| Crystal | Symmetry | Theory | Bulk modulus B0 [GPa] |
|---|---|---|---|
| Zn2Cu2CaB | P4/mmm, tetragonal | HSE06 | 85 |
| In2AgAuCo | P3m1, trigonal | MACE-MPA-0 (machine-learned potential) | 77 |